Computed values

When the aqueous cleavage of the Si-Si bond of Si(SiH3)2(OH)-SiH3 (a cluster model of silicon) by water (helped by NH3) (3 further explicit waters, etchant at 1 mol/L, associative path) is calculated with ωB97M-V/SMD//B3LYP-D4 (remark: this method missed its lab check; rough, as its top isn't a saddle), the gas-phase electronic energy component of the Gibbs free energy of activation at 25 °C is 176.1 kJ/mol, the continuum solvation component of the Gibbs free energy barrier at 25 °C is -165.6 kJ/mol, the vibrational zero-point term in the activation Gibbs energy at T = 25 °C is 7.7 kJ/mol, the thermal contribution to the activation enthalpy (excluding zero-point energy) at 25 °C is -0.9 kJ/mol and the ΔG‡ − ΔH‡ at 25 °C (entropic term, −TΔS‡) is 55.7 kJ/mol.
We ran ωB97M-V/SMD//B3LYP-D4 on the aqueous cleavage of the Si-N bond of Si(OH)3-N(SiH3)2 (a cluster model of silicon nitride) by water (helped by ethylenediamine) (3 further explicit waters, etchant at 1 mol/L, associative path) (remark: this method missed its lab check; ωB97M-V's Si-N barriers are far below those from measured etch rates) and found that its gas-phase electronic energy component of the Gibbs free energy of activation at 25 °C is -55.5 kJ/mol, its continuum solvation component of the Gibbs free energy barrier at 25 °C is 48.1 kJ/mol, its vibrational zero-point term in the activation Gibbs energy at T = 25 °C is 8.4 kJ/mol, its thermal contribution to the activation enthalpy (excluding zero-point energy) at 25 °C is -5.2 kJ/mol and its ΔG‡ − ΔH‡ at 25 °C (entropic term, −TΔS‡) is 67.8 kJ/mol.
When boron–fluorine bond rupture by water in [B(OH)F2–F]⁻(aq) (3 further explicit waters, in pure water, dissociative path) is calculated with ωB97M-V/SMD//B3LYP-D4 (remark: this method missed its lab check; rough, as its top isn't a saddle), the gas-phase electronic energy component of the Gibbs free energy of activation at 25 °C is 7.2 kJ/mol, the continuum solvation component of the Gibbs free energy barrier at 25 °C is 49.9 kJ/mol, the vibrational zero-point term in the activation Gibbs energy at T = 25 °C is -1.0 kJ/mol, the thermal contribution to the activation enthalpy (excluding zero-point energy) at 25 °C is 4.0 kJ/mol and the ΔG‡ − ΔH‡ at 25 °C (entropic term, −TΔS‡) is 31.0 kJ/mol.
When the aqueous cleavage of the Si-Si bond of SiH2(OH)-Si(SiH3)3 (a cluster model of silicon) by HF2⁻ (3 further explicit waters, etchant at 1 mol/L, associative path) is calculated with ωB97M-V/SMD//B3LYP-D4 (remark: this method missed its lab check), the gas-phase electronic energy component of the Gibbs free energy of activation at 25 °C is -77.3 kJ/mol, the continuum solvation component of the Gibbs free energy barrier at 25 °C is 57.3 kJ/mol, the vibrational zero-point term in the activation Gibbs energy at T = 25 °C is 8.1 kJ/mol, the thermal contribution to the activation enthalpy (excluding zero-point energy) at 25 °C is -0.8 kJ/mol and the ΔG‡ − ΔH‡ at 25 °C (entropic term, −TΔS‡) is 56.9 kJ/mol.
When the aqueous cleavage of the Ge-H bond of GeH(GeH3)2-H (a cluster model of germanium) by acid hydrolysis with H3O⁺ (1 M etchant, +3 explicit H2O, direct reaction, no adduct formed) is calculated with ωB97M-V/SMD//B3LYP-D4 (remark: this method missed its lab check; ωB97M-V's barriers for Ge and SiGe are far above those from measured etch rates), the gas-phase electronic energy component of the Gibbs free energy of activation at 25 °C is 62.3 kJ/mol, the continuum solvation component of the Gibbs free energy barrier at 25 °C is 24.8 kJ/mol, the vibrational zero-point term in the activation Gibbs energy at T = 25 °C is 0.6 kJ/mol, the thermal contribution to the activation enthalpy (excluding zero-point energy) at 25 °C is 0.1 kJ/mol and the ΔG‡ − ΔH‡ at 25 °C (entropic term, −TΔS‡) is 52.6 kJ/mol.
We ran ωB97M-V/SMD//B3LYP-D4 on the reaction of Si(OH)F2-F with aqueous H3O⁺ that breaks the Si-F bond by acid hydrolysis (associative pathway, 3 additional explicit waters, etchant concentration 1 mol/L) (remark: this method missed its lab check; probably too high, as the hydronium must stay beside the bond) and found that its gas-phase electronic energy component of the Gibbs free energy of activation at 25 °C is 111.9 kJ/mol, its continuum solvation component of the Gibbs free energy barrier at 25 °C is -101.8 kJ/mol, its vibrational zero-point term in the activation Gibbs energy at T = 25 °C is 8.4 kJ/mol, its thermal contribution to the activation enthalpy (excluding zero-point energy) at 25 °C is -6.6 kJ/mol and its ΔG‡ − ΔH‡ at 25 °C (entropic term, −TΔS‡) is 64.9 kJ/mol.
When the aqueous cleavage of the Mo-O bond of MoO2(OH)-OMoO2OH (a cluster model of MoO3) by two HF (3 further explicit waters, etchant at 1 mol/L, its parts already together, a path on which the metal first binds the new group) is calculated with ωB97M-V/SMD//B3LYP-D4 (remark: this method missed its lab check; the metal has fewer neighbors than in many solids, so may react far more easily than its film; the metal may hold too few waters; ωB97M-V's barriers on metals are below measured ones; forms with a further bridge, which can be much lower, were left out), the gas-phase electronic energy component of the Gibbs free energy of activation at 25 °C is -11.1 kJ/mol, the continuum solvation component of the Gibbs free energy barrier at 25 °C is -22.5 kJ/mol, the vibrational zero-point term in the activation Gibbs energy at T = 25 °C is 11.6 kJ/mol, the thermal contribution to the activation enthalpy (excluding zero-point energy) at 25 °C is -3.6 kJ/mol and the ΔG‡ − ΔH‡ at 25 °C (entropic term, −TΔS‡) is 64.9 kJ/mol.
We ran ωB97M-V/SMD//B3LYP-D4 on the wet-etch step in which H3PO4 in water breaks the Ge-O bond of the GeO2 cluster model GeCl3-OGeH3 (associative pathway, 3 additional explicit waters, etchant concentration 1 mol/L) (remark: this method missed its lab check) and found that its gas-phase electronic energy component of the Gibbs free energy of activation at 25 °C is -44.0 kJ/mol, its continuum solvation component of the Gibbs free energy barrier at 25 °C is 27.8 kJ/mol, its vibrational zero-point term in the activation Gibbs energy at T = 25 °C is 9.3 kJ/mol, its thermal contribution to the activation enthalpy (excluding zero-point energy) at 25 °C is -3.1 kJ/mol and its ΔG‡ − ΔH‡ at 25 °C (entropic term, −TΔS‡) is 67.8 kJ/mol.
We ran ωB97M-V/SMD//B3LYP-D4 on the aqueous cleavage of the Si-N bond of SiCl(OH)2-NHSiH3 (a cluster model of nitride with leftover Cl) by HF (associative pathway, 3 additional explicit waters, etchant concentration 1 mol/L) (remark: this method missed its lab check; ωB97M-V's Si-N barriers are far below those from measured etch rates) and found that its gas-phase electronic energy component of the Gibbs free energy of activation at 25 °C is 4.7 kJ/mol, its continuum solvation component of the Gibbs free energy barrier at 25 °C is -21.5 kJ/mol, its vibrational zero-point term in the activation Gibbs energy at T = 25 °C is 5.5 kJ/mol, its thermal contribution to the activation enthalpy (excluding zero-point energy) at 25 °C is -1.9 kJ/mol and its ΔG‡ − ΔH‡ at 25 °C (entropic term, −TΔS‡) is 56.0 kJ/mol.
When the breaking of the Si–C bond in Si(OH)3-CH2SiH3 (model cluster for SiC or SiCO) by aqueous HF (with 3 extra water molecules treated explicitly, 1 mol L⁻¹ etchant, via a dissociative pathway) is calculated with ωB97M-V/SMD//B3LYP-D4 (remark: this method missed its lab check), the gas-phase electronic energy component of the Gibbs free energy of activation at 25 °C is 90.6 kJ/mol, the continuum solvation component of the Gibbs free energy barrier at 25 °C is 11.1 kJ/mol, the vibrational zero-point term in the activation Gibbs energy at T = 25 °C is 2.2 kJ/mol, the thermal contribution to the activation enthalpy (excluding zero-point energy) at 25 °C is -1.7 kJ/mol and the ΔG‡ − ΔH‡ at 25 °C (entropic term, −TΔS‡) is 54.2 kJ/mol.
We ran ωB97M-V/SMD//B3LYP-D4 on the aqueous cleavage of the Si-N bond of Si(OH)3-NH2 (a cluster model of silicon nitride) by acetic acid (associative pathway, 3 additional explicit waters, etchant concentration 1 mol/L) (remark: this method missed its lab check; ωB97M-V's Si-N barriers are far below those from measured etch rates) and found that its gas-phase electronic energy component of the Gibbs free energy of activation at 25 °C is 24.7 kJ/mol, its continuum solvation component of the Gibbs free energy barrier at 25 °C is 16.5 kJ/mol, its vibrational zero-point term in the activation Gibbs energy at T = 25 °C is -12.5 kJ/mol, its thermal contribution to the activation enthalpy (excluding zero-point energy) at 25 °C is 3.0 kJ/mol and its ΔG‡ − ΔH‡ at 25 °C (entropic term, −TΔS‡) is -6.7 kJ/mol.
When the aqueous cleavage of the Ti-N bond of Ti(OH)3-NHTi(OH)3 (a cluster model of the oxidised surface of a nitride of Ti) by HF2⁻ with NH4⁺ (microsolvated by 3 additional H2O, c(preassociated etchant) = 1 mol/L, entering ligand first adds to the metal center) is calculated with ωB97M-V/SMD//B3LYP-D4 (remark: this method missed its lab check; the metal has fewer neighbors than in many solids, so may react far more easily than its film; the metal may hold too few waters; ωB97M-V's barriers on metals are below measured ones; forms with a further bridge, which can be much lower, were left out), the gas-phase electronic energy component of the Gibbs free energy of activation at 25 °C is 4.0 kJ/mol, the continuum solvation component of the Gibbs free energy barrier at 25 °C is 41.4 kJ/mol, the vibrational zero-point term in the activation Gibbs energy at T = 25 °C is -11.5 kJ/mol, the thermal contribution to the activation enthalpy (excluding zero-point energy) at 25 °C is 2.6 kJ/mol and the ΔG‡ − ΔH‡ at 25 °C (entropic term, −TΔS‡) is -8.2 kJ/mol.